At the DFT-r2SCAN level, AuCuCa (space group C2/m, monoclinic) shows a mean Ca Bader volume of 13.7 Å^3, a mean Cu Bader volume of 18.5 Å^3 and a mean Au Bader volume of 28.2 Å^3.
According to DFT-r2SCAN, ReCuF₆ (space group Cc, monoclinic) has a valence-band effective DOS at 300 K of 3.1e+20 cm⁻³, a VB1–VB2 splitting in the spin channel of the VBM of 0.00 eV and an energy separation between the spin-up and spin-down valence-band maxima of 1.38 eV.
At the DFT-HSE06 level, AuBi₃S₅ (space group C2/m, monoclinic) shows a theoretical band gap E_g of 0.45 eV.
At the DFT-r2SCAN level, Ir₂Mg₉Sr (space group I4₁/amd, tetragonal) shows a N(E_F) with SOC of 0.40 per eV per atom.
According to r2SCAN+rVV10, RbHgSiTe3 (space group C2/m) has a theoretical band gap E_g of 0.93 eV.
At the DFT-r2SCAN level, Al₄Mo₃Si₂ (space group C2, monoclinic) shows a plasma frequency of 3.03 eV, an RMS Fermi velocity of 3.24 ×10⁵ m/s, a bulk resistivity × electron mean free path of 19.0 ×10⁻¹⁶ Ω m², a lowest free-carrier plasma energy of 2.60 eV, an ω_p,max of 3.39 eV and a ρλ product along the best axis of 16.1 ×10⁻¹⁶ Ω m².
At the DFT-r2SCAN level, ordered K₁.₅Li₀.₅SeO₄ (space group P3̄m1, trigonal) shows an average Bader charge of K of 0.87 e, an average Bader charge of Li of 0.94 e, an average Bader charge of Se of 2.94 e and an average Bader charge of O of -1.18 e.
According to r2SCAN+U, V₄Al₂O₉ (space group C2/c, monoclinic) has an electron occupation of the 3p subshell per aluminum atom of 0.6, a mean energy of the filled aluminum 3p states measured from the valence band edge of -6.05 eV, an electron occupation of the 3d subshell per vanadium atom of 3.1, a mean energy of the filled vanadium 3d states measured from the valence band edge of -2.52 eV, an electron occupation of the 2p subshell per oxygen atom of 5.1 and a mean energy of the filled oxygen 2p states measured from the valence band edge of -4.69 eV.
According to r2SCAN+rVV10, BiAu₂Ca₂Sb (space group Pm, monoclinic) has a density of electronic states at ε_F of 0.036 per eV per atom.
According to r2SCAN+rVV10, C37H18Cl12O6P2 (space group R3) has a convex hull distance ΔE_hull of 278 meV atom⁻¹, a cohesive energy of the solid of 5.10 eV per atom and a mass per unit volume of 1.74 g/cm3.
At the DFT-r2SCAN level, Sn₂NiSr (space group Pnma, orthorhombic) shows a colour parameter L* of 75, a redness (a*) of -4, a CIELAB b* of -1 and a CIELAB chroma C* of 4.
According to DFT-r2SCAN, Li3CaMnN3 (space group R-3) has an average spin moment per Mn atom including induced moments of 2.11 μ_B.